Computed values

formula	symmetry	method	V/N [A^3/atom]
ordered W$_{0.25}$Mo$_{0.75}$S$_{2}$	Imm2	PET-OMat-S+D3(BJ) (machine-learned potential)	17.5